DFT results

Within MACE-MPA-0 (machine-learned potential), tetragonal W<sub>8</sub>CoNiSi<sub>2</sub> [P422] is found to have an elastic stiffness coefficient c<sub>44</sub> of 136.7 GPa. When InSb (F-43m) is measured, the longitudinal speed of sound is 3.7 km/s and the transverse speed of sound is 1.91 km/s (293 K). When InSb (sphalerite, F-43m) is measured, the Poisson's ratio is 0.27 and the Vickers hardness is 2.2 GPa (50 g load). When InSb (zinc blende, F-43m) is measured, the Debye temperature is 206 K (average value). wurtzite InSb [P63mc] was studied in PBE, where its elastic stiffness coefficient c<sub>44</sub> equals 15.93 GPa, its ν<sub>H</sub> equals 0.282, its empirically predicted hardness H<sub>V</sub> equals 2.914 GPa, its polycrystalline longitudinal elastic wave velocity v<sub>l</sub> equals 3.417 km/s, its v<sub>t</sub> (polycrystal) equals 1.883 km/s and its θ<sub>D</sub> from the mean sound velocity equals 189.0 K. rhombohedral ordered ScIn<sub>0.5</sub>Al<sub>0.5</sub>O<sub>3</sub> [R3] was studied in MACE-MPA-0 (machine-learned potential), where its elastic stiffness coefficient c<sub>44</sub> equals 83.70 GPa, its ν<sub>H</sub> equals 0.292, its polycrystalline longitudinal elastic wave velocity v<sub>l</sub> equals 7.710 km/s, its v<sub>t</sub> (polycrystal) equals 4.177 km/s and its θ<sub>D</sub> from the mean sound velocity equals 617.1 K. As measured, Au (Fm-3m) has a C44 of 42 GPa (fcc). Within PBE, cubic Au (gold) [Fm-3m] is found to have an elastic stiffness coefficient c<sub>44</sub> of 27.95 GPa. cubic Fe<sub>3</sub>HgC [Pm-3m] was studied in PBE, where its elastic stiffness coefficient c<sub>44</sub> equals 46.75 GPa and its maximum atom-resolved spin moment equals 2.206 Bohr magnetons. rhombohedral Sb<sub>2</sub>Te<sub>3</sub> (antimony(III) telluride) [R-3m] was studied in PET-MAD-S 1.6+D3(BJ) (machine-learned potential), where its elastic stiffness coefficient c<sub>44</sub> equals 21.22 GPa. Experiment gives GaSb (F-43m) a Knoop hardness of 450 kgf/mm² (25 g load, orientation-dependent), a longitudinal speed of sound of 4.26 km/s (298 K) and a transverse speed of sound of 2.52 km/s. Experiment gives GaSb (zincblende, F-43m) a Poisson's ratio of 0.31 and a Debye temperature of 266 K (300 K). Within PET-MAD-S 1.6+D3(BJ) (machine-learned potential), wurtzite GaSb [P63mc] is found to have an elastic stiffness coefficient c<sub>44</sub> of 25.97 GPa, a ν<sub>H</sub> of 0.247, an empirically predicted hardness H<sub>V</sub> of 4.747 GPa, a polycrystalline longitudinal elastic wave velocity v<sub>l</sub> of 4.093 km/s, a v<sub>t</sub> (polycrystal) of 2.371 km/s and a θ<sub>D</sub> from the mean sound velocity of 256.7 K. In experiments on MgAg (Pm-3m), the C44 is 51.7 GPa (beta', single crystal, 77 K). B2 MgAg was studied in PBEsol, where its elastic stiffness coefficient c<sub>44</sub> equals 56.04 GPa, its intraband plasma frequency ω<sub>p</sub> (isotropic average) equals 8.512 eV, its (ρλ)_avg over directions equals 9.119 10⁻¹⁶ Ω m², its ν<sub>H</sub> equals 0.310, its polycrystalline longitudinal elastic wave velocity v<sub>l</sub> equals 4.315 km/s and its v<sub>t</sub> (polycrystal) equals 2.265 km/s.